Computed values

rhombohedral MgY2SnO6 (R-3) was studied in DFT-LDA, where its bulk modulus B0 equals 116 GPa.

NiIn2 (I4/mcm) was studied in hybrid DFT (HSE06), where its bulk modulus B0 equals 83 GPa.